We ran LAK on r2SCAN geometries on an H atom (of a hydroxyl; nearest O at 0.963 and 2.36 Å; its O has In at 2.14 Å (which has 6 O), In at 2.15 Å (5 O)) at interstitial H (charge -1; as a hydroxyl; nearest metals In at 2.6 Å, In at 2.6 Å, In at 2.8 Å, Zn at 3.1 Å and In at 3.2 Å) in a-InGaZnO (In:Ga:Zn = 2:2:1) (remark: such values missed their lab check, which had only other elements; a learned potential made the glass; metals trap two of the electrons, and in HSE06 such forms are almost never as stable as charge +1; includes a lasting rearrangement of the glass) and found that its quadrupole coupling C_Q of ²H is 0.311 MHz and its field-gradient asymmetry η is 0.03.

We ran r2SCAN+rVV10 with PBEsol's Born charges and ε∞ on an anatase cell of 12 TiO2 units in which boron replaces 2 of the titanium atoms and 1 oxygen atom is missing (lowest-energy configuration in the search, zero-stress geometry, symmetry P1, a ≤ b along the parent anatase axes, single-domain crystal at constant strain, 0 K) (remark: this method missed its lab check) and found that its mean static permittivity is 29.7, its static permittivity along a is 34.1, its static permittivity along b is 34.7 and its static permittivity along c is 20.4.

When the reaction WCl6* + SiCl3* → WCl5* + SiCl4* on Si-terminated tetragonal WSi2(112) is calculated with harmonic transition-state theory on optB88-vdW//rev-vdW-DF2 (remark: the same calculation in rev-vdW-DF2 missed its lab check on barriers; a lower path, on which other bonds change too, may exist; a much lower path may exist; DFT didn't follow the whole path; further bonds break past the saddle), the log10 of the forward rate constant in s⁻¹ (200 °C, per site at unit coverages) is -12.3, the log10 of the forward rate constant in s⁻¹ (300 °C, per site at unit coverages) is -8.1, the log10 of the forward rate constant in s⁻¹ (400 °C, per site at unit coverages) is -5.1 and the log10 of the backward rate constant in s⁻¹ (300 °C, per site at unit coverages) is -7.0.

When the reaction Ni(Me-amd)2(g) + 3 SiH2I2(g) → NiSi(s) + 2 CH3NC(CH3)NCH2(g) + 2 SiHI3(g) + 3 H2(g) (Me-amd: N,N'-dimethylacetamidinate) is calculated with CCSD(T) with measured sublimation enthalpies and rev-vdW-DF2's formation energy of the solid, the reaction enthalpy at 298 K is 0.55 eV.

We ran HSE06-D3(BJ)//r2SCAN+rVV10 on a full inhibitor layer of ethanol (bound by EtOH + OH* → C2H5O* + H2O) on amorphous Ta2O5 with 4.7 OH per nm² (1.27 nm² cell, 4.7 molecules per nm²) (remark: r2SCAN+rVV10 missed its lab check on layers' densities and losses; one patch of a glass that a learned potential made; the slab has a lower form) and found that its mean reaction energy per molecule is -0.27 eV and its reaction energy of putting back the most weakly held molecule is 0.12 eV.

When dissociative electron attachment to gas-phase NbO(NH2)3 producing NbO(NH2)2⁻ and NH2 is calculated with B2GP-PLYP-D3(BJ)//ωB97X-D3(BJ) (remark: not checked against measurements; a structure keeps a stray imaginary mode), the thermochemical threshold energy at 0 K is 3.41 eV.

When an O vacancy near the interface in HfO2/SiO2/Si(001) (0.9 Å into the amorphous SiO2 from interface 4, the lower (001) face of Si against SiO2, at a site bonded to 2 Si, Fermi level at the VBM of Si, against O2 molecules) is calculated with hybrid DFT (HSE06) (remark: one site in one model; not converged with the cell's size; not checked against measurements), the formation energy (charge +2) is 5.83 eV.

When rutile-type TiO2 with 2 substitutional Sc on the Ti sublattice and 1 vacancy on the O sublattice per 8-formula-unit cell (film orientation: (101), in-plane lattice: clamped to SnO2, space group: P1, configuration: lowest in energy found, axes: ideal rutile cell) is calculated with PBEsol on r2SCAN+rVV10 geometries (remark: not checked against measurements), the mean Born effective charge of Ti along a is 5.21 e, the mean Born effective charge of Ti along b is 5.24 e, the mean Born effective charge of Ti along c is 6.13 e, the mean Born effective charge of Sc along a is 4.05 e, the mean Born effective charge of Sc along b is 4.08 e and the mean Born effective charge of Sc along c is 5.01 e.

When a C atom (bonded to H, 2 C and W; one of 10 alike) of gaseous bis(cyclopentadienyl)dihydridotungsten (WCp2H2) (one molecule in free space) is calculated with RPBE ΔSCF on r2SCAN+rVV10 geometries (remark: its lab check passed, but lacked some of these elements), the core-level C 1s binding energy (from the vacuum level, calibrated to one measured line) is 290.10 eV and the core-level C 1s binding-energy shift (relative to C bonded to 4 H in gaseous CH4) is -0.74 eV.

When a Ru(4-1-30) slab (P63/mmc) (vicinal, unreconstructed, terrace plane: (10-10), terrace termination: short d12, edge termination: 2nd lowest PBEsol energy, min. CN: 5 (Ru)) is calculated with r2SCAN+rVV10 on rescaled PBEsol geometries (remark: not checked against measurements; run without spin, though a magnetic state lies lower), the surface energy is 3.87 J/m².

We ran DD-r2SCAN on Cd on Al's site in α-Al2O3 (R-3c) (net spin 1 μB at charge 0 and 0 μB at charge -1) (remark: such barriers missed their lab check, and real ones can be far lower) and found that its Marcus capture barrier (hole capture at charge -1) is 0.16 eV.

When a short-circuited Ru(0001)/Hf0.5Zr0.5O2(111)/Ru(0001) capacitor with a polar Pca2_1 film (6 cation planes thick, ordered alloy, hcp Ru strained to fit the film, abrupt single-domain model, polarization counted from cubic fluorite, with 1 O added for each outermost cation at its top interface, polarized toward the top interface) is calculated with RPBE on r2SCAN+rVV10 geometries (remark: not checked against measurements), the shift of the top interface's electron barrier from the stoichiometric interface's is 0.56 eV.

When Er-substituted wurtzite GaN (41.7% cation-site substitution) (stress-free, Ga28Er20N48 SQS supercell, one configuration, monodomain) is calculated with hybrid DFT (HSE06) (remark: not checked against measurements), the piezoelectric constant e33 is 1.86 C/m², the piezoelectric constant e31 is -0.58 C/m², the piezoelectric constant e15 is -0.29 C/m² and the piezoelectric constant e31,f of a clamped film is -1.71 C/m².

We ran r2SCAN+rVV10 on a substrate-free Hf0.5Zr0.5O2 film with a thickness of 8 cation layers, cut parallel to the (011) plane of the polar Pca21 crystal (polar axis along c, alternating Hf and Zr planes, 3 H2O adsorbed on each surface and 1 H⁺ transferred from the positive to the negative surface per 37 Å² cell) (remark: not checked against measurements) and found that its mean bond length of O bound to 3 cations (at the polarization's positive face) is 2.10 Å, its mean Bader charge of O bound to 3 cations (at the polarization's positive face) is -1.31 e, its mean bond length of OH bound to 1 cation (at the polarization's positive face) is 2.07 Å, its mean Bader charge of OH bound to 1 cation (at the polarization's positive face) is -0.69 e, its mean bond length of OH bound to 2 cations (at the polarization's positive face) is 2.18 Å and its mean Bader charge of OH bound to 2 cations (at the polarization's positive face) is -0.70 e.

When an O atom (bonded to 4 In; 3.50 Å from the defect) at an O vacancy (charge +2; the missing O was bonded to 4 In; nearest metals In at 2.0 Å, In at 2.1 Å, In at 2.3 Å, In at 2.6 Å and In at 3.4 Å) in amorphous ternary oxide containing indium and zinc in a mole ratio of 2 to 1 is calculated with LAK on r2SCAN geometries (remark: such values missed their lab check; a learned potential made the glass), the quadrupole coupling C_Q of ¹⁷O is 1.31 MHz.

When the gas-phase dissociation C2H3F → CH2=CF + H (parent molecule: fluoroethylene) is calculated with CCSD(T)//ωB97X-D3(BJ) (remark: not checked against measurements), the bond dissociation energy at 0 K is 4.78 eV.

When a primary O recoil in Si2N2O (sinoite phase, lattice parameters c < b < a, knock-on atom bound to 2 Si, supercell of 200 atoms at 0 K, launched with 13.1 eV roughly 3° from [0-10] and 100° from head-on toward a bonded neighbour, single run) is calculated with HSE06 on r2SCAN geometries (remark: not checked against measurements), the energy stored in the relaxed damage is 7.40 eV.

We ran DFT (r2SCAN) on HfN (Fm-3m) (pure shear stress on the (001) plane in the [110] direction) and found that its volume change (at 21% shear strain) is 0.5 %, its volume change (at 24.5% shear strain) is 0.9 %, its volume change (at 28% shear strain) is 1.6 % and its volume change (at 31.5% shear strain) is 2.8 %.

We ran r2SCAN-D4//ωB97X-D3(BJ) on gaseous AcOnBu (name: butyl acetate) (remark: not checked against measurements; not a one-electron transition, so may not be a spectrum's first strong band; the ion is at best metastable) and found that its anion vertical detachment energy (the anion is in loosely held pieces) is 3.18 eV.

We ran DFT-PBEsol on a perovskite SrTiO3 supercell of 4 formula units with 1 Ti replaced by Al and 1 H added interstitially (lowest-energy config. found, stress = 0, SG P1, pseudocubic a ≤ b ≤ c) (remark: not checked against measurements; the cell is polar, so this may be a frozen ferroelectric's response; omits the quantum motion that keeps real SrTiO3 non-polar; includes local shifts around the defects) and found that its ionic polarization from formal charges is 15.3 μC/cm².

When the gas-phase protolysis SnCl4 + CH3OH → Sn(CH3O)Cl3 + HCl is calculated with PBE0-D3(BJ)//ωB97X-D3(BJ) (remark: the same calculation in ωB97M-V missed its lab check on activation energies; the saddle lies below the separated products), the activation enthalpy at 298 K (from separated reactants, singlet path) is 42.3 kJ/mol.

When the reaction RuO4 → RuO4* (in which the surface's Si-N bond parts) at a full inhibitor layer of butanoic acid (bound by nPrCOOH + NH2* → C4H7O2* + NH3; 4.3 per nm²) on a-Si3N4 with an areal density of 4.3 per nm² for NH2 and 4.3 per nm² for NH (at a gas pressure of 10 Pa, in a 1.16 nm² simulation cell) is calculated with transition-state theory on r2SCAN+rVV10 (remark: not checked against measurements; from a constrained structure, not a true saddle; its edge-sharing tetrahedra may be unusually reactive; its electronic state is in doubt; one patch of a glass that a learned potential made; the final products' energy is unknown; the slab has a lower form; with estimated vibrations), the log10 of the net rate per site in s⁻¹, ignoring competing reactions (150 °C) is -55.0, the log10 of the net rate per site in s⁻¹, ignoring competing reactions (250 °C) is -44.3 and the log10 of the net rate per site in s⁻¹, ignoring competing reactions (350 °C) is -37.0.

We ran r2SCAN+rVV10 on a Bi substitutional on W (Bi_W) in 2H-WSe2 and found that its Bader charge of the Bi atom (defect charge -2) is 1.05 e.

We ran PBEsol (partly with r2SCAN force constants) + T-matrix and Boltzmann transport on a Nb substitutional on In (Nb_In) in InP (charge +2, defect conc. 1E20 cm-3, w/o free-carrier scattering) (remark: the same calculation in r2SCAN missed its lab check on dopants that give free carriers; the defect's scattering is probably a little low; from a small supercell, whose images affect the defect strongly) and found that its mean phonon-defect scattering rate from the force-constant change alone (0.5 THz) is 0.11 ns⁻¹, its mean phonon-defect scattering rate from the force-constant change alone (1 THz) is 3.6 ns⁻¹, its mean phonon-defect scattering rate from the force-constant change alone (1.5 THz) is 44 ns⁻¹, its mean phonon-defect scattering rate from the force-constant change alone (2 THz) is 70 ns⁻¹ and its mean phonon-defect scattering rate from the force-constant change alone (3 THz) is 24 ns⁻¹.

We ran r2SCAN+rVV10 on the bcc Mo(110) / one sheet of graphene / fcc Cu(111) junction (layers from the bottom up, 7:9:9 surface unit cells, at most 2.4% strain, close-packed rows turned 6° then 0° layer by layer, zigzag rows for the sheet) (remark: an idealized interface) and found that its interlayer spacing (between the graphene and the upper Cu) is 2.90 Å and its shortest C-Cu distance (between the graphene and the upper Cu) is 2.21 Å.

We ran r2SCAN+rVV10 on SiH(NMe2)3 adsorbed on a free monolayer of h-BN (intact molecule, surface coverage 0.74 nm^-2) and found that its deformation energy of the surface is 0.00 eV, its deformation energy of the adsorbate is 0.02 eV, its interaction energy of the deformed adsorbate and surface is -0.56 eV and its nonlocal dispersion term of the adsorption energy is -0.40 eV.

We ran DFT (LDA) on erbium-doped Hf0.5Zr0.5O2, monoclinic P21/c polymorph, 6.25% cation-site substitution, 1.56% of O sites vacant as compensation (Hf15Zr15Er2O63 SQS supercell, one configuration, matched to the polar phase's (111) plane at +2% biaxial strain, own lowest-energy orientation) (remark: not checked against measurements) and found that its mean static permittivity (at fixed strain) is 19.1, its static permittivity normal to the film (at fixed strain, with its long axis at about 55° to the film's normal, its twofold axis at about 55° to the film's normal and the normal within its obtuse angle) is 19.5, its mean optical permittivity is 5.21, its lowest principal static permittivity (at fixed strain) is 16.4, its middle principal static permittivity (at fixed strain) is 20.2 and its highest principal static permittivity (at fixed strain) is 20.7.

We ran HISS + transition-state theory with a kT/h prefactor on an S vacancy near the interface of amorphous HfO2 on monolayer MoS2 (1.5 Å into the monolayer MoS2 from interface 1, total charge +1, reaction: H in the S vacancy → the vacancy + H on a nearby anion) (remark: one path at one site in one model; not checked against measurements) and found that its log10 of the zero-point-corrected forward rate per second (at 125 °C) is -7.1 and its log10 of the zero-point-corrected forward rate per second (at 400 °C) is 1.3.

When the gas-phase dissociative electron attachment e⁻ + AlCl2(OPh) → AlCl(OPh) + Cl⁻ is calculated with PBE0-D3(BJ)//ωB97X-D3(BJ) (remark: not checked against measurements), the thermochemical threshold energy at 0 K is 1.35 eV.

We ran HSE06 ΔSCF on r2SCAN geometries on a Ga atom (neighbours O at 1.82, 1.86 and 1.86 Å; H at 1.68 Å; nearest metal Zn at 2.91 Å; 1.68 Å from the defect) at an O vacancy holding one H (charge -1; as H on metal; the missing O was bonded to 3 Ga; nearest metals Ga at 1.9 Å, Ga at 1.9 Å, Ga at 2.3 Å, Zn at 3.2 Å and Ga at 3.3 Å) in amorphous Ga-Zn oxide (Ga:Zn = 2:1) (remark: not checked against measurements; a learned potential made the glass; metals trap two of the electrons, and in HSE06 such forms are almost never as stable as charge +1; without the cell's charged background, about 0.2 eV higher per unit of positive charge) and found that its core-level Ga 2p binding-energy shift (relative to its element's mean in the defect-free film) is -0.15 eV.

We ran B3LYP-D4/C-PCM with no outer waters on the aqueous species B(HPO4)(OH)2⁻ (trigonal planar, singlet, ligand bound by 1 phosphoryl O, protonated at phosphoryl O; ligand, in any protonation state: phosphate) and found that its highest harmonic wavenumber is 3809 cm-1.

We ran PBE0-D3(BJ)/SMD//B3LYP-D4 on the transformation of HF plus SiF2(NH2)2 into NH3 plus SiF3(NH2) under aqueous conditions (in pure water, 1 M undissociated molecules, continuum solvation only) (remark: checked against only a few measurements; the continuum hydrates HF too weakly) and found that its Gibbs energy of reaction at 25 °C is -60.2 kJ/mol.